Simulation summary

Q: What does PET-OMAD-S (machine-learned potential) give for Ba3Si5 (No. 189)?
A: The lowest optical phonon at the zone centre (negative if imaginary) is 81.42 cm⁻¹.

Q: What does optB88-vdW give for NbIrTiAl (F-43m) (remark: not the ground state)?
A: The lowest optical phonon at the zone centre (negative if imaginary) is 135.8 cm⁻¹.